Calculated properties

ordered TaSe1.5S0.5, two-dimensional structure / HSE03 / calculated Eg 0.00 eV
rhombohedral NaLiNb2O6 (#146), (11-20) biaxial strain, ε = -1.5% / PBEsol / calculated Eg 3.94 eV